{"compound": "Ta2Si", "space_group": "I4/mcm", "system": "+1.2% biaxial strain in the (110) plane", "method": "DFT (PBEsol)", "remark": "without LO-TO splitting", "highest phonon wavenumber at q = 0 (without LO–TO splitting) [cm^-1]": 421}